formula	space group	method	remark	theoretical minimum direct energy gap less the fundamental gap with the dielectric-dependent range-separated hybrid DD-RSH-CAM [eV]
monoclinic Mg3Se2S	#9	DD-RSH-CAM with spin-orbit coupling	-	0.00
melilite-type Be2Y2GeO7	-	DD-RSH-CAM with spin-orbit coupling	-	0.00
monoclinic AlGa3N4	#6	DD-RSH-CAM with spin-orbit coupling	-	0.00
orthorhombic Ag3AsSe4	#31	DD-RSH-CAM with spin-orbit coupling	-	0.00
monoclinic Al2InAs3	#9	DD-RSH-CAM with spin-orbit coupling	-	0.05
HgCd3Te4	P-43m	DD-RSH-CAM with spin-orbit coupling	-	0.00
monoclinic SnS2O8	#15	DD-RSH-CAM with spin-orbit coupling	-	0.00
cubic VTl3S4	#217	DD-RSH-CAM with spin-orbit coupling	-	0.11
stannite CdCu2SiTe4	#121	DD-RSH-CAM with spin-orbit coupling	-	0.02
orthorhombic Rb2Se5	#19	DD-RSH-CAM with spin-orbit coupling	-	0.05
orthorhombic CdMg4Se5	#36	DD-RSH-CAM with spin-orbit coupling	-	0.00
antiperovskite Li3OBr	Pm-3m	DD-RSH-CAM with spin-orbit coupling	-	0.00
wurtz-stannite HgCu2SiS4	-	DD-RSH-CAM with spin-orbit coupling	-	0.02
orthorhombic ZnSiAsP	#24	DD-RSH-CAM with spin-orbit coupling	-	0.03
tetragonal SnBe2GeP4	#82	DD-RSH-CAM with spin-orbit coupling	-	0.16
monoclinic Al9Si2O19B	#8	DD-RSH-CAM	-	0.11
Bi6TiO8(PO4)2	C2	DD-RSH-CAM with spin-orbit coupling	-	0.00
monoclinic TaLa2NaO6	#14	DD-RSH-CAM with spin-orbit coupling	-	0.16
monoclinic SnZrO4	#13	DD-RSH-CAM with spin-orbit coupling	-	0.06
Pb2MoO5	C2/m	DD-RSH-CAM with spin-orbit coupling	-	0.37
HoAl3Cl12	P3112	DD-RSH-CAM	4f levels left out	0.00
ScAl3N4	Pmn21	DD-RSH-CAM	-	0.00
orthorhombic perovskite TiBaO3	-	DD-RSH-CAM with spin-orbit coupling	-	0.42
monoclinic SnZnLi2S4	#7	DD-RSH-CAM with spin-orbit coupling	-	0.00